Computed values

crystal & space group & system & theory & remark & result & observed \\
\hline
rhombohedral Al2GaBSb4 & R3m & - & r²SCAN & - & density of states within about 0.2 eV of the Fermi energy 0.032 states/eV per atom & - \\
tetragonal MoTiN & P4/nmm & - & BEEF-vdW & - & cell volume per atom 12 Å^3/atom & - \\
Rb3Au2I & Immm & - & r²SCAN & - & frequency of the highest optical mode at Γ in the computed cell 99.05 cm^-1 & - \\
HP-Bi2O3 & P31c & - & r²SCAN & - & min. optical phonon freq. at Γ (imag. as negative) 18.38 cm^-1; mean high-frequency relative permittivity 6.385; mean long-wavelength refractive index 2.527; birefringence n∥ − n⊥ relative to the optic axis 0.038 & Bi2O3 (P21/c): refractive index 2.45 (at 589 nm) \\
tetragonal K2TeBr4I2 & I4/m & -3% biaxial strain parallel to (001) & r²SCAN & without LO-TO splitting & highest optical phonon frequency at Γ 179 cm^-1 & - \\
tetragonal Co3MoTi4 & P4/mmm & - & PBEsol & - & elastic tensor component C33 324.3 GPa; elastic tensor component C44 49.10 GPa; VRH Poisson's ratio 0.372; longitudinal wave velocity of the polycrystalline aggregate 6.005 km/s; polycrystalline shear wave velocity 2.708 km/s; Debye temperature ΘD from the average sound velocity 383.6 K & - \\
tetragonal copper(I) tetrabromoaluminate & I-4 & - & PBEsol & - & elastic tensor component C33 21.66 GPa; elastic tensor component C44 11.50 GPa; VRH Poisson's ratio 0.191; longitudinal wave velocity of the polycrystalline aggregate 2.154 km/s; polycrystalline shear wave velocity 1.332 km/s; Debye temperature ΘD from the average sound velocity 142.9 K & - \\
trigonal ordered HgSe0.375Te0.625 & P3m1 & - & PET-OMAD-S (machine-learned potential) & - & min. optical phonon freq. at Γ (imag. as negative) 11.15 cm^-1 & - \\